Compound & System & Functional & Remark & Smallest separation between an H atom of the molecule and an O atom of an inhibitor [Å] & z(Ru, precursor) − z(top heavy atom, undisturbed layer) [Å] & Bader charge of the adsorbate [e] \\
\hline
amorphous SiO$_2$ surface with an OH density of 4.1 nm⁻² & tricarbonyl(2,3-dimethylbutadiene)ruthenium adsorbed on a full inhibitor layer of butylphosphonic acid (bound by BuPO3H2 + OH* → PC4H10O3* + H2O; 3.4 per nm²), less one molecule per cell,, lateral cell area: 1.45 nm² & r2SCAN+rVV10 & one patch of a glass that a learned potential made; the slab has a lower form & 2.42 & -1.8 & -0.01 \\